compound	case	theory	remark	E_a from the adsorbed state [eV]	saddle-point energy relative to the isolated reactants [eV]
a-Al2O3 with 7.2 F/nm²	reaction SiMe3(NMe2) → SiMe3* + NMe2* (SiMe3(NMe2) = (dimethylamino)trimethylsilane), 1.11 nm² cell	optB88-vdW//r²SCAN+rVV10	r2SCAN+rVV10 missed its lab check on barriers; one patch of a glass that a learned potential made; the slab has a lower form	2.17	0.14
silicon (100) surface, 2×1 dimer reconstruction, with one chlorine atom on each dimer atom	reaction Cl* + SiH3Me → H* + SiH2MeCl (SiH3Me = methylsilane), 1.18 nm² cell	r²SCAN+rVV10	this method missed its lab check on barriers	1.48	1.29